GGA-PBEsol run on ZrNb2CN2 (I4/mmm), (001) surface, 20.0 Å film finished: average distance from each atom to its closest neighbor = 2.173 angstrom, z_max − z_min of the slab's atomic positions = 17.91 angstrom, shortest interatomic contact = 2.029 angstrom
GGA-PBEsol run on orthorhombic SSeV2 (Pmmn, orthorhombic), (100) facet, 8.0 Å film finished: average distance from each atom to its closest neighbor = 2.289 angstrom, z_max − z_min of the slab's atomic positions = 7.002 angstrom, shortest interatomic contact = 2.173 angstrom
rev-vdW-DF2 run on 2H-tungsten disulfide, isolated sheet, 5 layers finished: average distance from each atom to its closest neighbor = 2.417 angstrom, distance between the outermost atomic planes = 28.10 angstrom, average layer-to-layer distance = 6.235 angstrom
GGA-PBEsol run on trigonal Ga2InSb3 (P3m1, trigonal), (11-20) facet, 8.8 Å film finished: average distance from each atom to its closest neighbor = 2.671 angstrom, z_max − z_min of the slab's atomic positions = 7.659 angstrom, shortest interatomic contact = 2.629 angstrom
PBE+D3(BJ) run on trigonal ClPZr (P3m1, trigonal), isolated sheet, 3 layers finished: average distance from each atom to its closest neighbor = 2.578 angstrom, distance between the outermost atomic planes = 15.00 angstrom, average layer-to-layer distance = 5.966 angstrom
PBE+D3(BJ) run on tetragonal CuO2Sn (P4mm, tetragonal), isolated sheet, 3 layers finished: average distance from each atom to its closest neighbor = 2.025 angstrom, distance between the outermost atomic planes = 10.20 angstrom, average layer-to-layer distance = 4.328 angstrom
r2SCAN meta-GGA run on zincblende indium nitride, (110) facet, 12.5 Å film finished: average distance from each atom to its closest neighbor = 2.133 angstrom, z_max − z_min of the slab's atomic positions = 10.70 angstrom, shortest interatomic contact = 2.063 angstrom
PBE+D3(BJ) run on rhombohedral GaInSSe (R3m, rhombohedral), isolated sheet, 3 layers finished: average distance from each atom to its closest neighbor = 2.513 angstrom, distance between the outermost atomic planes = 21.18 angstrom, average layer-to-layer distance = 8.069 angstrom
GGA-PBEsol run on rhombohedral lanthanum cobaltite (R-3c, rhombohedral), (11-20) facet, 8.1 Å film finished: average distance from each atom to its closest neighbor = 1.969 angstrom, z_max − z_min of the slab's atomic positions = 7.406 angstrom, shortest interatomic contact = 1.820 angstrom
GGA-PBEsol run on monoclinic HfSi2Ti (P2_1/m, monoclinic), (010) facet, 3.7 Å film finished: average distance from each atom to its closest neighbor = 2.529 angstrom, z_max − z_min of the slab's atomic positions = 2.131 angstrom, shortest interatomic contact = 2.404 angstrom
GGA-PBE run on MgAl, (11-20) film, about 9 Å thick ({110} on the underlying cubic axes), with Zn for the outermost Mg finished: average distance from each atom to its closest neighbor = 2.792 angstrom, distance between the outermost atomic planes = 6.989 angstrom, substituent–host NN distance in the slab = 2.776 angstrom
GGA-PBEsol run on tetragonal Co2InZr2 (P4/mbm, tetragonal), (100) facet, 3.5 Å film finished: average distance from each atom to its closest neighbor = 2.424 angstrom, z_max − z_min of the slab's atomic positions = 2.382 angstrom, shortest interatomic contact = 2.402 angstrom
GGA-PBE run on monoclinic CdHgTe3Zn (Cm, monoclinic), (010) facet, 6.9 Å film finished: average distance from each atom to its closest neighbor = 2.712 angstrom, z_max − z_min of the slab's atomic positions = 5.070 angstrom, shortest interatomic contact = 2.614 angstrom
PBE+D3(BJ) run on rhombohedral NbSSe (R3m, rhombohedral), isolated sheet, 1 layer finished: average distance from each atom to its closest neighbor = 2.510 angstrom, distance between the outermost atomic planes = 3.243 angstrom, a-axis lattice constant = 3.371 angstrom
GGA-PBE run on NaSbSSe (R3m), (11-20) surface, 4.1 Å film finished: average distance from each atom to its closest neighbor = 2.555 angstrom, z_max − z_min of the slab's atomic positions = 1.865 angstrom, shortest interatomic contact = 2.442 angstrom
GGA-PBE run on InGaTe2 (R-3m), (11-20) surface, 4.3 Å film finished: average distance from each atom to its closest neighbor = 2.898 angstrom, z_max − z_min of the slab's atomic positions = 2.876 angstrom, shortest interatomic contact = 2.857 angstrom
GGA-PBE run on cubic NiPtSi (F-43m, cubic), (110) facet, 5.9 Å film finished: average distance from each atom to its closest neighbor = 2.361 angstrom, z_max − z_min of the slab's atomic positions = 3.934 angstrom, shortest interatomic contact = 2.339 angstrom
r2SCAN meta-GGA run on InGa3AlP5 (R3m), (11-20) surface, 3.9 Å film finished: average distance from each atom to its closest neighbor = 2.306 angstrom, z_max − z_min of the slab's atomic positions = 2.721 angstrom, shortest interatomic contact = 2.278 angstrom
GGA-PBE run on Hf2Ta3C5 (I4/mmm), (110) surface, 6.8 Å film finished: average distance from each atom to its closest neighbor = 2.197 angstrom, z_max − z_min of the slab's atomic positions = 4.698 angstrom, shortest interatomic contact = 2.074 angstrom
GGA-PBE run on Mo2Fe (Fmmm), (001) surface, 6.4 Å film finished: average distance from each atom to its closest neighbor = 2.586 angstrom, z_max − z_min of the slab's atomic positions = 4.107 angstrom, shortest interatomic contact = 2.586 angstrom
GGA-PBE run on trigonal CGe2Si (P3m1, trigonal), (11-20) facet, 5.4 Å film finished: average distance from each atom to its closest neighbor = 2.083 angstrom, z_max − z_min of the slab's atomic positions = 4.592 angstrom, shortest interatomic contact = 1.911 angstrom
GGA-PBE run on In (Fm-3m), (110) surface, 10.1 Å film finished: average distance from each atom to its closest neighbor = 3.225 angstrom, z_max − z_min of the slab's atomic positions = 7.944 angstrom, shortest interatomic contact = 3.225 angstrom
GGA-PBE run on orthorhombic As2FeMo (Pmn2_1, orthorhombic), (100) facet, 5.0 Å film finished: average distance from each atom to its closest neighbor = 2.313 angstrom, z_max − z_min of the slab's atomic positions = 4.444 angstrom, shortest interatomic contact = 2.250 angstrom
GGA-PBE run on trigonal Ga3InP4 (P3m1, trigonal), (11-20) facet, 4.0 Å film finished: average distance from each atom to its closest neighbor = 2.336 angstrom, z_max − z_min of the slab's atomic positions = 2.708 angstrom, shortest interatomic contact = 2.305 angstrom
GGA-PBE run on trigonal CrMnSe2 (P-3m1, trigonal), (10-10) facet, 13.2 Å film (remark: not the ground state) finished: average distance from each atom to its closest neighbor = 2.611 angstrom, z_max − z_min of the slab's atomic positions = 12.12 angstrom, shortest interatomic contact = 2.591 angstrom
GGA-PBEsol run on cubic Bi3Sr (Pm-3m, cubic), (111) facet, 11.5 Å film finished: average distance from each atom to its closest neighbor = 3.384 angstrom, z_max − z_min of the slab's atomic positions = 8.596 angstrom, shortest interatomic contact = 3.311 angstrom
r2SCAN meta-GGA run on hexagonal PtRu (P-6m2, hexagonal), (11-20) facet, 8.2 Å film finished: average distance from each atom to its closest neighbor = 2.579 angstrom, z_max − z_min of the slab's atomic positions = 6.787 angstrom, shortest interatomic contact = 2.475 angstrom
r2SCAN meta-GGA run on half-Heusler yttrium platinum antimonide, (110) facet, 13.8 Å film finished: average distance from each atom to its closest neighbor = 2.784 angstrom, z_max − z_min of the slab's atomic positions = 11.90 angstrom, shortest interatomic contact = 2.679 angstrom
GGA-PBE run on AuGa2, thin (111)-oriented layer, about 7 Å thick, with Ge for the outermost Ga finished: average distance from each atom to its closest neighbor = 2.655 angstrom, distance between the outermost atomic planes = 5.264 angstrom, substituent–host NN distance in the slab = 2.688 angstrom
GGA-PBEsol run on B1 niobium carbide, (110) facet, 12.6 Å film finished: average distance from each atom to its closest neighbor = 2.169 angstrom, z_max − z_min of the slab's atomic positions = 10.99 angstrom, shortest interatomic contact = 2.079 angstrom
GGA-PBEsol run on trigonal AsGaInP (P3m1, trigonal), (11-20) facet, 8.1 Å film finished: average distance from each atom to its closest neighbor = 2.407 angstrom, z_max − z_min of the slab's atomic positions = 6.628 angstrom, shortest interatomic contact = 2.300 angstrom
r2SCAN+D3(BJ) run on monoclinic Ga4In2S3Se3 (Cm, monoclinic), isolated sheet, 1 layer finished: average distance from each atom to its closest neighbor = 2.406 angstrom, distance between the outermost atomic planes = 5.085 angstrom, a-axis lattice constant = 3.742 angstrom, b lattice parameter = 19.52 angstrom